Computed values

RPBE//rev-vdW-DF2 run on reaction Al(Me-amd)Cl2* → Al(Me-amd)Cl* + Cl* on Al-terminated NiAl(100), Me-amd: N,N'-dimethylacetamidinate (remark: this method puts whole depositions too far uphill) finished: Δ_rE for separately adsorbed species = -0.25 eV
r2SCAN+rVV10 run on Si(100)(2×1) with two F atoms per dimer (one on each Si), etch step F2(g) → F (on a further Si) + F (on the site's neighbour Si), with the surface's P-Si and Si-Si parted (the first reaction of F2 near the Si-Si back bond of (*Si)2(*SiF)SiF; doped with P; P in place of a subsurface Si, two bonds from the site), computational cell spanning 1.18 nm² in the surface plane (remark: not checked against measurements; a state is metallic, and so sensitive to the k-mesh; for very heavy doping, and the dopant's effect is uncertain by about 0.1 eV) finished: reaction energy ΔE_r (product relative to isolated reactants) = -7.35 eV
rev-vdW-DF2 run on SiHCl₃* → SiHCl₂* + Cl* on a CoSi(100) slab (Co/Si-terminated) with a preadsorbed EtCp coverage of 1.9 nm⁻², 1.56 nm² of surface per periodic cell (remark: not checked against measurements; it may split as it lands) finished: Δ_rE for separately adsorbed species = -1.22 eV
optB88-vdW//rev-vdW-DF2 run on reaction TaCp2N* → TaCpN* + (Cp)* on N-terminated ε-TaN(10-11) (remark: this method puts whole depositions too far uphill; an adsorbate's ring lies on the surface, and has nearly left its metal) finished: Δ_rE for separately adsorbed species = -0.70 eV
r2SCAN+rVV10//rev-vdW-DF2 run on the reaction Pt(cyclo[CCHCHCHCH])* → Pt* + cyclo[CCHCHCHCH]* on Pt(111) (remark: this method puts whole depositions too far uphill; an adsorbate's ring lies on the surface, and has nearly left its metal) finished: Δ_rE for separately adsorbed species = 0.54 eV
RPBE//rev-vdW-DF2 run on bond-breaking step HCOOH* → HCOO* + hydrogen adatom on molybdenum (110) with a preadsorbed PF₃ density of 3.6 nm⁻², 1.12 nm² of surface per periodic cell (remark: not checked against measurements) finished: Δ_rE for separately adsorbed species = -1.14 eV
RPBE//rev-vdW-DF2 run on the reaction SiH3CH3* → SiH2CH3* + H* on Si-terminated TaSi2(10-12) precovered with 11.8 Si per nm², 1.53 nm² cell (remark: not checked against measurements) finished: Δ_rE for separately adsorbed species = -1.24 eV
rev-vdW-DF2 run on reaction Al(CH3CH(CH2)CH3)2* + ZrCpCl3* → Al(CH3CH(CH2)CH3)2Cl* + ZrCpCl2* on Al-terminated D023-ZrAl3(110) (remark: this method puts whole depositions too far uphill) finished: Δ_rE for separately adsorbed species = -0.38 eV
r2SCAN+rVV10//rev-vdW-DF2 run on the reaction Ni(tmeda)Cl2* + Al(N(CH3)2)2* → Ni(tmeda)Cl* + Al(N(CH3)2)2Cl* on Al-terminated Ni2Al3(10-11), tmeda: tetramethylethylenediamine (remark: this method puts whole depositions too far uphill) finished: Δ_rE for separately adsorbed species = -0.96 eV
HSE06-D3(BJ)//r2SCAN+rVV10 run on otherwise clean Ge(001)-2×1, reaction GaCl2* → GaCl* + Cl* (decomposition of an adsorbed fragment; the group's Cl moves to a surface Ge atom that is two bonds from its site, and its Ga atom bonds to a surface Ge atom that is two bonds from its site) at the two atoms of one dimer (Ge-GaCl2 and Ge-Cl), 2.56 nm² cell (remark: not checked against measurements) finished: E_rxn to the product, at the best site located = -0.24 eV
optB88-vdW//rev-vdW-DF2 run on CCCHC(CF₂)O* → CCCHC(CF)O* + F* step on the (101) face of Al/Cu-terminated θ-CuAl₂ (remark: not checked against measurements) finished: Δ_rE for separately adsorbed species = -1.62 eV
rev-vdW-DF2 run on H abstraction from NH₃* forming NH₂* and H* on Ir(211) functionalized with 1.6 acac per nm², 1.82 nm² cell, acac: acetylacetonate (remark: not checked against measurements; the layer rearranges into a lower form than its reference; the layer has a lower arrangement that the search missed; the search may have missed a lower arrangement of the layer) finished: Δ_rE for separately adsorbed species = -0.44 eV
r2SCAN+rVV10//rev-vdW-DF2 run on dissociation of adsorbed Co(CH₂CHCH) into Co* and CH₂CHCH* on Co/Si-terminated CoSi₂(110) (remark: this method puts whole depositions too far uphill) finished: Δ_rE for separately adsorbed species = -0.85 eV
rev-vdW-DF2 run on reaction Hf(N(CH3)2)3(NH3)* → Hf(HN(CH3)2)(N(CH3)2)2(NH2)* on Hf/N-terminated HfN(100) (remark: this method puts whole depositions too far uphill) finished: Δ_rE for separately adsorbed species = -0.68 eV
rev-vdW-DF2 run on reaction SiH₄(a) + Br(a) → SiH₃(a) + HBr(a) on Sc/Si-terminated (010) ScSi (axis setting c < a < b) (remark: not checked against measurements) finished: Δ_rE for separately adsorbed species = 2.32 eV
r2SCAN+rVV10//rev-vdW-DF2 run on the reaction Hacac* → acac* + H* on Rh(100), Hacac: acetylacetone (enol), acac: acetylacetonate (remark: not checked against measurements) finished: Δ_rE for separately adsorbed species = -0.03 eV